PBEsol run on Hf2GeSiO8 (Cmm2) finished: unit-cell parameter a = 6.428 angstrom, b-axis lattice constant = 6.473 angstrom, unit cell dimension c = 6.051 angstrom
r2SCAN+rVV10 run on orthorhombic MnCoO4(1 1 0) (Imma), 8.0 Å thick layer (remark: doubtful: the run may have ended in a false, metastable or unconverged electronic or spin state) finished: net spin moment = 0.8 Bohr magnetons per atom
PBEsol+D3 run on tetragonal B2AsP (P-4m2), neutral As antisite on the B site (As_{B}), cell size N_atoms = 32 finished: theoretical largest spacing between adjacent energy levels near the Fermi level = 0.309 eV, theoretical highest occupied to lowest unoccupied eigenvalue gap = 0.000 eV
HSEsol run on orthorhombic manganese monoboride(0 0 1) (Cmcm), 8.8 Å thick layer finished: net spin moment = 1.3 Bohr magnetons per atom
PBEsol run on orthorhombic CuBiSF2(1 1 0) (Cmcm), 3.7 Å thick layer finished: ionization potential = 5.7 eV
r²SCAN run on cubic TiRuRhAl(1 1 0) (F-43m), 4.3 Å thick layer finished: surface energy γ = 2.5 J/m2
MACE-MPA-0 (machine-learned potential) run on Fe6Pt2PdNi (P4mm) finished: elastic constant C44 = 107.1 GPa, ν (Hill average) = 0.320
vdW-DF3-opt1 run on NbMoRuC (P-6m2) finished: theoretical band-gap energy = 0.0 eV
HSE06 run on tetragonal Sc2InAlN4(1 1 0) (P4/mmm), 6.7 Å thick layer finished: average nearest-neighbor distance = 2.086 angstrom, slab thickness d between the centres of the outermost atoms = 4.670 angstrom, shortest nearest-neighbor distance = 1.917 angstrom
HSE06+D3 run on Hf2SnSe5Te (Cm), sheet, 1 layer finished: theoretical band-gap energy = 0.5 eV
HSE06 run on monoclinic In3GaAl4N8 (Cm), neutral N vacancy (V_{N}) (site 8 of 8), cell size N_atoms = 32 finished: theoretical largest spacing between adjacent energy levels near the Fermi level = 2.344 eV, net magnetic moment of the simulation cell (spin only) = 1 Bohr magnetons, largest atomic spin magnetic moment = 0.033 Bohr magnetons
r²SCAN run on orthorhombic Sr2Rh5Zn5 (Pmmm), neutral Rh antisite on the Zn site (Rh_{Zn}) (next to 4 Rh and 4 Zn), cell size N_atoms = 24 finished: density of electronic states g(E) within roughly 0.4 eV on either side of the Fermi level = 0.743 states/eV per atom
r²SCAN run on monoclinic Ca2PbSnO6(0 1 0) (P2_1/c), 8.7 Å thick layer finished: theoretical band-gap energy = 1.3 eV
HISS run on Zn6S5Te (C2), (100) surface, 17.4 Å film finished: ionization potential = 6.6 eV
M06 run on Zn8SSe7 (P1), Cd substituting for Zn (site 3 of 6), 1 in 24 finished: theoretical largest spacing between adjacent energy levels near the Fermi level = 3.050 eV, theoretical highest occupied to lowest unoccupied eigenvalue gap = 3.050 eV
PBEsol run on hexagonal ZrCu2Ga (P6_3/mmc), Hf substitutional on Zr (Hf_{Zr}), 1-in-8 replacement finished: density of electronic states g(E) within roughly 0.4 eV on either side of the Fermi level = 0.420 states/eV per atom
rev-vdW-DF2 run on monoclinic ZrTiSe3Te (Pm), neutral Te antisite on the Se site (Te_{Se}) (site 4 of 6), 24 atoms per supercell, pure elements as reference (remark: doubtful: it includes the strain energy of another functional's geometry) finished: energy of formation = 0.7 eV
HSE06 run on orthorhombic Pt3Sn2 (Pnma) finished: density of electronic states g(E) within roughly 0.4 eV on either side of the Fermi level = 0.277 states/eV per atom
r²SCAN run on monoclinic SrRuP2O8 (C2/m) finished: theoretical largest spacing between adjacent energy levels near the Fermi level = 0.971 eV, theoretical highest occupied to lowest unoccupied eigenvalue gap = 0.411 eV
PBEsol run on Pd3CuIn2 (P4/mmm), (101) surface, 9.2 Å film finished: electron work function = 4.3 eV
PBEsol run on gamma-molybdenum monocarbide, Na substitutional on Mo (Na_{Mo}), 1-in-18 replacement finished: density of electronic states g(E) within roughly 0.4 eV on either side of the Fermi level = 0.320 states/eV per atom
r²SCAN run on Sr2Cu4InGe3 (P-4m2), neutral Ge vacancy (4-fold site), 30-atom cell finished: density of electronic states g(E) within roughly 0.4 eV on either side of the Fermi level = 0.444 states/eV per atom
HSE06 run on orthorhombic SnSi3C2Ge2 (Fmm2), neutral interstitial Li (Li_{i}), 32 atoms per supercell, pure elements as reference (remark: doubtful: it includes the strain energy of another functional's geometry) finished: energy of formation = -0.4 eV
PBEsol run on L12 Pt3Ag, Fe substitutional on Pt (Fe_{Pt}), 1-in-24 replacement finished: ΔE_sub = 0.0 eV
PET-OMAD-S (machine-learned potential) run on tetragonal HfRu2Si2(1 0 0) (I4/mmm), 4.0 Å thick layer finished: surface energy γ = 2.3 J/m2
r²SCAN run on rhombohedral SrGa2B2O7 (R32), Ge substitutional on B (Ge_{B}), 1-in-8 replacement finished: net magnetic moment of the simulation cell (spin only) = 1 Bohr magnetons, largest atomic spin magnetic moment = 0.149 Bohr magnetons
r²SCAN run on tetragonal TiTa4Nb5(1 1 0) (P4/mmm), 9.3 Å thick layer finished: density of electronic states g(E) within roughly 0.2 eV on either side of the Fermi level = 1.408 states/eV per atom
HISS run on monoclinic CaYO2Cl (C2/m), Br substitutional on Cl (Br_{Cl}), 1-in-6 replacement finished: theoretical largest spacing between adjacent energy levels near the Fermi level = 6.266 eV, theoretical highest occupied to lowest unoccupied eigenvalue gap = 6.266 eV
PBEsol run on monoclinic V2Pd5(1 0 0) (C2/c), 12.1 Å thick layer finished: net spin moment = 0.3 Bohr magnetons per atom
MACE-MPA-0 (machine-learned potential) run on tetragonal InSbTe2 (P4/mmm), Si substitutional on Sb (Si_{Sb}), 1-in-8 replacement finished: ΔE_sub = 0.5 eV
MACE-MPA-0+D3(BJ) (machine-learned potential) run on rhombohedral ordered Ge1.5Si1.5N4 (R3), In substitutional on Ge (In_{Ge}), 1-in-6 replacement finished: ΔE_sub = 2.0 eV
PBEsol+DMFT run on Mn4Ir2Rh4Pt2Al3Ga (Fmm2) finished: max. long-lived d moment (PM state) = 3.893 Bohr magnetons, maximum short-time (τ = 0) d-shell moment = 4.005 Bohr magnetons